formula & space group & case & method & remark & result \\
\hline
tetragonal SrLa$_2$S$_2$F$_4$ & I4/mmm & valence-band holes & HSE06 + spin-orbit coupling & - & highest power factor over relaxation time (300 K) 8.9 ×10¹⁰ W/(m K² s); highest power factor over relaxation time (600 K) 20 ×10¹⁰ W/(m K² s); highest power factor over relaxation time (900 K) 42 ×10¹⁰ W/(m K² s) \\
pekovite (SrSi$_2$B$_2$O$_8$) & - & valence-band holes & HSE06 + spin-orbit coupling & The holes are so heavy that they may hop rather than move in bands, which the calculation assumes & highest power factor over relaxation time (300 K) 5.9 ×10¹⁰ W/(m K² s); highest power factor over relaxation time (600 K) 7.9 ×10¹⁰ W/(m K² s); highest power factor over relaxation time (900 K) 8.5 ×10¹⁰ W/(m K² s) \\
tetragonal BaSr$_2$AsN & P4/mmm & electron transport & r2SCAN + spin-orbit coupling & The undoped crystal's own electrons and holes change the coefficient by 10 μV/K or more up to 10¹⁸ per cm³ at 300 K, up to 10¹⁹ at 600 K and up to 10²⁰ at 900 K, and the second set's often at heavier doping and lower temperature too. Those values hang on the gap, and on giving electrons and holes the same relaxation time. r2SCAN usually makes a gap too narrow. HSE06 gives these bands a gap of 0.50 eV & highest power factor over relaxation time (300 K) 4.5 ×10¹⁰ W/(m K² s); highest power factor over relaxation time (600 K) 13 ×10¹⁰ W/(m K² s); highest power factor over relaxation time (900 K) 24 ×10¹⁰ W/(m K² s) \\
orthorhombic AuAsTe & Pca2$_1$ & electron transport & r2SCAN + spin-orbit coupling & The undoped crystal's own electrons and holes change the coefficient by 10 μV/K or more up to 10¹⁸ per cm³ at 600 K and up to 10¹⁹ at 900 K, and the second set's often at heavier doping and lower temperature too. Those values hang on the gap, and on giving electrons and holes the same relaxation time. r2SCAN usually makes a gap too narrow. HSE06 gives these bands a gap of 0.72 eV & highest power factor over relaxation time (with a coefficient of at least 100 microvolt per K, 300 K) 6.4 ×10¹⁰ W/(m K² s); highest power factor over relaxation time (with a coefficient of at least 100 microvolt per K, 600 K) 36 ×10¹⁰ W/(m K² s) \\
primitive-mixed CuAu Cu$_2$ZnSnS$_4$ & - & valence-band holes & r2SCAN + spin-orbit coupling & The undoped crystal's own electrons and holes change the coefficient by 10 μV/K or more up to 10¹⁸ per cm³ at 300 K, up to 10²⁰ at 600 K and up to 10²⁰ at 900 K, and the second set's often at heavier doping and lower temperature too. Those values, of which some even have their sign reversed, hang on the gap, and on giving electrons and holes the same relaxation time. r2SCAN usually makes a gap too narrow. HSE06 gives these bands a gap of 0.98 eV & highest power factor over relaxation time (300 K) 14 ×10¹⁰ W/(m K² s); highest power factor over relaxation time (600 K) 44 ×10¹⁰ W/(m K² s); highest power factor over relaxation time (900 K) 72 ×10¹⁰ W/(m K² s) \\
Pb3TiO5 & P21 & holes & r2SCAN + spin-orbit coupling & - & highest power factor over relaxation time (300 K) 4.5 ×10¹⁰ W/(m K² s); highest power factor over relaxation time (600 K) 10 ×10¹⁰ W/(m K² s); highest power factor over relaxation time (900 K) 13 ×10¹⁰ W/(m K² s) \\
monoclinic Bi$_2$O$_3$ & P2$_1$/c & electron transport & r2SCAN + spin-orbit coupling & - & highest power factor over relaxation time (300 K) 8.2 ×10¹⁰ W/(m K² s); highest power factor over relaxation time (600 K) 13 ×10¹⁰ W/(m K² s); highest power factor over relaxation time (900 K) 16 ×10¹⁰ W/(m K² s) \\
KSn2Cl5 & I4/mcm & electrons & HSE06 + spin-orbit coupling & - & highest power factor over relaxation time (300 K) 15 ×10¹⁰ W/(m K² s); highest power factor over relaxation time (600 K) 34 ×10¹⁰ W/(m K² s); highest power factor over relaxation time (900 K) 51 ×10¹⁰ W/(m K² s) \\
half-Heusler HfIrSb & F$\bar{4}$3m & electron transport & HSE06 + spin-orbit coupling & - & highest power factor over relaxation time (with a coefficient of at least 100 microvolt per K, 300 K) 1.9 ×10¹⁰ W/(m K² s) \\
tetragonal HfZr$_2$Pd$_4$Sb$_4$ & I$\bar{4}$2m & electron transport & r2SCAN + spin-orbit coupling & The undoped crystal's own electrons and holes change the coefficient by 10 μV/K or more up to 10¹⁸ per cm³ at 600 K and up to 10¹⁹ at 900 K, and the second set's often at heavier doping and lower temperature too. Those values hang on the gap, and on giving electrons and holes the same relaxation time. HSE06 gives these bands a gap of 0.77 eV & highest power factor over relaxation time (with a coefficient of at least 100 microvolt per K, 300 K) 12 ×10¹⁰ W/(m K² s) \\
orthorhombic PN$_2$H & P2$_1$2$_1$2$_1$ & valence-band holes & HSE06 + spin-orbit coupling & - & highest power factor over relaxation time (300 K) 5.0 ×10¹⁰ W/(m K² s); highest power factor over relaxation time (600 K) 13 ×10¹⁰ W/(m K² s); highest power factor over relaxation time (900 K) 22 ×10¹⁰ W/(m K² s) \\
tetragonal HgBeS$_2$ & I$\bar{4}$2d & valence-band holes & HSE06 + spin-orbit coupling & - & highest power factor over relaxation time (300 K) 16 ×10¹⁰ W/(m K² s); highest power factor over relaxation time (600 K) 44 ×10¹⁰ W/(m K² s); highest power factor over relaxation time (900 K) 63 ×10¹⁰ W/(m K² s) \\
hexagonal SrZrSi$_3$O$_9$ & P$\bar{6}$c2 & valence-band holes & r2SCAN + spin-orbit coupling & - & highest power factor over relaxation time (300 K) 13 ×10¹⁰ W/(m K² s); highest power factor over relaxation time (600 K) 24 ×10¹⁰ W/(m K² s); highest power factor over relaxation time (900 K) 28 ×10¹⁰ W/(m K² s) \\
orthorhombic TmPdAs & Pnma & electron transport & r2SCAN + spin-orbit coupling & The undoped crystal's own electrons and holes change the coefficient by 10 μV/K or more up to 10¹⁹ per cm³ at 300 K, up to 10²⁰ at 600 K and up to 10²⁰ at 900 K, and the second set's often at heavier doping and lower temperature too. Those values hang on the gap, and on giving electrons and holes the same relaxation time. r2SCAN usually makes a gap too narrow. In the DFT code and without spin-orbit coupling, HSE06 gives these bands no gap & highest power factor over relaxation time (with a coefficient of at least 100 microvolt per K, 300 K) 14 ×10¹⁰ W/(m K² s) \\
HgSnS & P3m1 & electrons & HSE06 + spin-orbit coupling & - & highest power factor over relaxation time (with a coefficient of at least 100 microvolt per K, 600 K) 35 ×10¹⁰ W/(m K² s) \\
Ga4SiO8 & C2/m & electrons & HSE06 + spin-orbit coupling & - & highest power factor over relaxation time (300 K) 2.4 ×10¹⁰ W/(m K² s); highest power factor over relaxation time (600 K) 6.6 ×10¹⁰ W/(m K² s); highest power factor over relaxation time (900 K) 12 ×10¹⁰ W/(m K² s) \\
rhombohedral ordered CdTe$_{0.25}$S$_{0.75}$ & R3m & electron transport & HSE06 + spin-orbit coupling & - & highest power factor over relaxation time (300 K) 1.5 ×10¹⁰ W/(m K² s); highest power factor over relaxation time (600 K) 4.2 ×10¹⁰ W/(m K² s); highest power factor over relaxation time (900 K) 7.5 ×10¹⁰ W/(m K² s) \\
monoclinic Ca$_3$Al$_2$P$_4$ & C2/c & electron transport & r2SCAN + spin-orbit coupling & - & highest power factor over relaxation time (with a coefficient of at least 100 microvolt per K, 300 K) 4.5 ×10¹⁰ W/(m K² s) \\
cubic Tl$_3$VS$_4$ & I$\bar{4}$3m & valence-band holes & HSE06 + spin-orbit coupling & - & highest power factor over relaxation time (300 K) 34 ×10¹⁰ W/(m K² s); highest power factor over relaxation time (600 K) 51 ×10¹⁰ W/(m K² s); highest power factor over relaxation time (900 K) 57 ×10¹⁰ W/(m K² s) \\
monoclinic Ag$_2$HgGeTe$_3$Se & Cm & electron transport & HSE06 + spin-orbit coupling & - & highest power factor over relaxation time (with a coefficient of at least 100 microvolt per K, 300 K) 2.1 ×10¹⁰ W/(m K² s); highest power factor over relaxation time (with a coefficient of at least 100 microvolt per K, 600 K) 14 ×10¹⁰ W/(m K² s) \\
BaMgS2 & Pmmn & holes & r2SCAN + spin-orbit coupling & - & highest power factor over relaxation time (300 K) 21 ×10¹⁰ W/(m K² s); highest power factor over relaxation time (600 K) 51 ×10¹⁰ W/(m K² s); highest power factor over relaxation time (900 K) 69 ×10¹⁰ W/(m K² s) \\
tetragonal AgCu$_2$PSe$_4$ & I$\bar{4}$2m & electron transport & r2SCAN + spin-orbit coupling & The undoped crystal's own electrons and holes change the coefficient by 10 μV/K or more up to 10¹⁹ per cm³ at 900 K, and the second set's often at heavier doping and lower temperature too. Those values hang on the gap, and on giving electrons and holes the same relaxation time. r2SCAN usually makes a gap too narrow. HSE06 gives these bands a gap of 1.22 eV & highest power factor over relaxation time (300 K) 4.4 ×10¹⁰ W/(m K² s); highest power factor over relaxation time (600 K) 16 ×10¹⁰ W/(m K² s); highest power factor over relaxation time (900 K) 28 ×10¹⁰ W/(m K² s) \\
monoclinic La$_2$ScRhO$_6$ & P2$_1$/c & valence-band holes & r2SCAN + spin-orbit coupling & The holes are so heavy that they may hop rather than move in bands, which the calculation assumes & highest power factor over relaxation time (300 K) 9.5 ×10¹⁰ W/(m K² s); highest power factor over relaxation time (600 K) 14 ×10¹⁰ W/(m K² s); highest power factor over relaxation time (900 K) 15 ×10¹⁰ W/(m K² s) \\
ScGaF6 & Fm-3m & electrons & r2SCAN + spin-orbit coupling & The electrons are so heavy that they may hop rather than move in bands, which the calculation assumes & highest power factor over relaxation time (300 K) 7.7 ×10¹⁰ W/(m K² s); highest power factor over relaxation time (600 K) 6.0 ×10¹⁰ W/(m K² s); highest power factor over relaxation time (900 K) 5.5 ×10¹⁰ W/(m K² s) \\
hexagonal Ti$_2$TlC & P6$_3$/mmc & valence-band holes & HSE06 + spin-orbit coupling & - & highest power factor over relaxation time (300 K) 2.5 ×10¹⁰ W/(m K² s); highest power factor over relaxation time (600 K) 9.9 ×10¹⁰ W/(m K² s); highest power factor over relaxation time (900 K) 19 ×10¹⁰ W/(m K² s) \\
cubic Ca$_2$NH & Fd$\bar{3}$m & valence-band holes & r2SCAN + spin-orbit coupling & The holes are so heavy that they may hop rather than move in bands, which the calculation assumes & highest power factor over relaxation time (300 K) 14 ×10¹⁰ W/(m K² s); highest power factor over relaxation time (600 K) 19 ×10¹⁰ W/(m K² s); highest power factor over relaxation time (900 K) 20 ×10¹⁰ W/(m K² s) \\
monoclinic Rb$_6$AlSb$_3$ & P2$_1$/m & electron transport & HSE06 + spin-orbit coupling & - & highest power factor over relaxation time (with a coefficient of at least 100 microvolt per K, 300 K) 1.9 ×10¹⁰ W/(m K² s); highest power factor over relaxation time (with a coefficient of at least 100 microvolt per K, 600 K) 6.0 ×10¹⁰ W/(m K² s) \\
tetragonal ordered AlSb$_{0.5}$P$_{0.5}$ & I$\bar{4}$2d & valence-band holes & r2SCAN + spin-orbit coupling & - & highest power factor over relaxation time (with a coefficient of at least 100 microvolt per K, 300 K) 11 ×10¹⁰ W/(m K² s) \\
monoclinic SbAs$_3$Se$_6$ & P2$_1$/m & electron transport & r2SCAN + spin-orbit coupling & The undoped crystal's own electrons and holes change the coefficient by 10 μV/K or more up to 10¹⁸ per cm³ at 600 K and up to 10¹⁹ at 900 K, and the second set's often at heavier doping and lower temperature too. Those values hang on the gap, and on giving electrons and holes the same relaxation time. r2SCAN usually makes a gap too narrow. HSE06 gives these bands a gap of 0.91 eV & highest power factor over relaxation time (300 K) 6.0 ×10¹⁰ W/(m K² s); highest power factor over relaxation time (600 K) 11 ×10¹⁰ W/(m K² s); highest power factor over relaxation time (900 K) 16 ×10¹⁰ W/(m K² s) \\
SnSiSe4 & P-42c & electrons & r2SCAN + spin-orbit coupling & The undoped crystal's own electrons and holes change the coefficient by 10 μV/K or more up to 10¹⁸ per cm³ at 900 K, and the second set's often at heavier doping and lower temperature too. Those values hang on the gap, and on giving electrons and holes the same relaxation time. r2SCAN usually makes a gap too narrow. HSE06 gives these bands a gap of 1.21 eV & highest power factor over relaxation time (300 K) 2.6 ×10¹⁰ W/(m K² s); highest power factor over relaxation time (600 K) 8.8 ×10¹⁰ W/(m K² s); highest power factor over relaxation time (900 K) 17 ×10¹⁰ W/(m K² s) \\
CH4CsN3 & Pnma & holes & r2SCAN + spin-orbit coupling & - & highest power factor over relaxation time (300 K) 9.2 ×10¹⁰ W/(m K² s); highest power factor over relaxation time (600 K) 16 ×10¹⁰ W/(m K² s); highest power factor over relaxation time (900 K) 18 ×10¹⁰ W/(m K² s) \\
CsAuSe3 & C2/c & holes & HSE06 + spin-orbit coupling & - & highest power factor over relaxation time (with a coefficient of at least 100 microvolt per K, 300 K) 6.0 ×10¹⁰ W/(m K² s) \\